DFT results

[DFT-PBE] monoclinic HfPtSe4 (P2/m, no. 10) (remark: doubtful: it includes the strain energy of another functional's geometry): heat of formation = -0.79 eV atom⁻¹
[DFT-PBEsol] tetragonal CdHg4SeTe4 (I-4, no. 82): heat of formation = -0.19 eV atom⁻¹
[PBE+D3(BJ)] rhombohedral ClGaLiN (R3m, no. 160): heat of formation = -0.92 eV atom⁻¹
[DFT-r2SCAN] trigonal Pb6S2SeTe3 (P31m, no. 157): heat of formation = -0.42 eV atom⁻¹
[optB88-vdW] trigonal S4Se2Sn3 (P-3m1, no. 164) (remark: doubtful: it includes the strain energy of another functional's geometry): heat of formation = -0.45 eV atom⁻¹
[PBE+U] cubic Al4F6Mn3O6 (I-43m, no. 217): heat of formation = -2.67 eV atom⁻¹
[PET-OMAD-S (machine-learned potential)] cubic ordered Ge2.5Si0.5N4 (F-43m, no. 216): heat of formation = -0.28 eV atom⁻¹
[optB88-vdW] tetragonal O6SnSr2Ti (P4/mcc, no. 124): heat of formation = -3.01 eV atom⁻¹
[DFT-PBE] orthorhombic GeSiTaTi (Pmm2, no. 25) (remark: doubtful: it includes the strain energy of another functional's geometry): heat of formation = -0.32 eV atom⁻¹
[DFT-r2SCAN] fluorite O2Ti: heat of formation = -3.07 eV atom⁻¹; vs measured: O2Ti (tetragonal): formation enthalpy -945.4 kJ/mol (298 K)
[DFT-r2SCAN] orthorhombic CuO3Sn2 (Cmm2, no. 35): heat of formation = -1.09 eV atom⁻¹
[DFT-PBEsol] trigonal GeSb4Te4 (P-3m1, no. 164) (remark: doubtful: it includes the strain energy of another functional's geometry): heat of formation = -0.08 eV atom⁻¹
[DFT-PBEsol] orthorhombic CeCuGdO4 (Cmcm, no. 63): heat of formation = -2.75 eV atom⁻¹
[DFT-PBEsol] orthorhombic Ag12SbSn3 (Pmm2, no. 25): heat of formation = -0.03 eV atom⁻¹
[vdW-DF-cx] rhombohedral N5Sc2Y3 (R-3m, no. 166) (remark: doubtful: it includes the strain energy of another functional's geometry): heat of formation = -1.99 eV atom⁻¹
[PET-OMat-S (machine-learned potential)] trigonal BaCs2S4Ti (P-3m1, no. 164): heat of formation = -1.16 eV atom⁻¹